Computed values

r2SCAN+rVV10 run on ordered Ga0.25Al0.75Sb [I-42m] finished: mass per unit volume = 4.56 g cm⁻³, energy above the lowest-energy combination of other phases = 2 meV per atom, crystal binding energy relative to isolated atoms = 3.40 eV/atom
r2SCAN+rVV10 run on BaSr3O4 [Pm-3m] finished: mass per unit volume = 5.32 g cm⁻³, energy above the lowest-energy combination of other phases = 43 meV per atom, crystal binding energy relative to isolated atoms = 5.38 eV/atom
r2SCAN+rVV10 run on BiMg2RbTe [Pnma] finished: mass per unit volume = 4.50 g cm⁻³, energy above the lowest-energy combination of other phases = 23 meV per atom, crystal binding energy relative to isolated atoms = 2.70 eV/atom
r2SCAN run on Ga7Sn8Ti20 [C2/m] finished: mass per unit volume = 6.43 g cm⁻³, energy above the lowest-energy combination of other phases = 36 meV per atom, crystal binding energy relative to isolated atoms = 4.45 eV/atom, DOS at the Fermi level = 0.67 per eV per atom
r2SCAN+rVV10 run on Bi6Cs2Pb5Ti9 [Fmmm] finished: mass per unit volume = 8.39 g cm⁻³, energy above the lowest-energy combination of other phases = 13 meV per atom, crystal binding energy relative to isolated atoms = 3.78 eV/atom, DOS at the Fermi level = 0.50 per eV per atom
r2SCAN run on Al2LiNZr3 [Fd-3m] finished: mass per unit volume = 5.00 g cm⁻³, energy above the lowest-energy combination of other phases = 49 meV per atom, crystal binding energy relative to isolated atoms = 5.21 eV/atom, DOS at the Fermi level = 0.69 per eV per atom
r2SCAN run on Tl2MgSiO4 [Pc] finished: mass per unit volume = 7.07 g cm⁻³, energy above the lowest-energy combination of other phases = 32 meV per atom, crystal binding energy relative to isolated atoms = 4.92 eV/atom
r2SCAN run on B4NdOs [Pbam] finished: mass per unit volume = 9.69 g cm⁻³, energy above the lowest-energy combination of other phases = 35 meV per atom, DOS at the Fermi level = 0.13 per eV per atom
r2SCAN run on Au3Sb4Sm2Y [Cc] finished: mass per unit volume = 9.84 g cm⁻³, energy above the lowest-energy combination of other phases = 0 meV per atom
revTPSS run on KMo5S8Se2 [P-1] finished: mass per unit volume = 4.06 g cm⁻³, DOS at the Fermi level = 0.29 per eV per atom
PBEsol run on aluminum oxyhydroxide [C2/m] finished: mass per unit volume = 3.29 g cm⁻³, energy above the lowest-energy combination of other phases = 54 meV per atom [measured: AlO(OH) (diaspore, Pnma): density 3.44 g/cm³ (single crystal)]
r2SCAN run on Ag2CsF5H4I4K2 [P-42m] finished: mass per unit volume = 3.98 g cm⁻³, energy above the lowest-energy combination of other phases = 6 meV per atom, crystal binding energy relative to isolated atoms = 3.06 eV/atom
vdW-DF-cx run on Ba6Na4Rb2Sr3Te12 [P-3m1] finished: mass per unit volume = 4.55 g cm⁻³
r2SCAN run on YIr3Sn2 [Pmmn] finished: mass per unit volume = 12.45 g cm⁻³, crystal binding energy relative to isolated atoms = 5.82 eV/atom, DOS at the Fermi level = 0.278 per eV per atom
r2SCAN run on Ba4C2Hf2O7 [P4/mmm] finished: mass per unit volume = 6.62 g cm⁻³, crystal binding energy relative to isolated atoms = 6.51 eV/atom
r2SCAN+rVV10 run on CsHf6Sc16Te36 [P2/m] finished: mass per unit volume = 5.51 g cm⁻³, energy above the lowest-energy combination of other phases = 28 meV per atom, crystal binding energy relative to isolated atoms = 4.65 eV/atom, DOS at the Fermi level = 0.16 per eV per atom